First-principles data

triclinic C17H13F3N2O3S (space group No. 2) | r2SCAN+rVV10 | 2p orbital population per N atom (occupied states) 3.0 | occupied N 2p band centre relative to the VBM -4.60 eV | 3p orbital population per S atom (occupied states) 1.4 | occupied S 3p band centre relative to the VBM -6.09 eV | 2p orbital population per F atom (occupied states) 5.1 | occupied F 2p band centre relative to the VBM -6.01 eV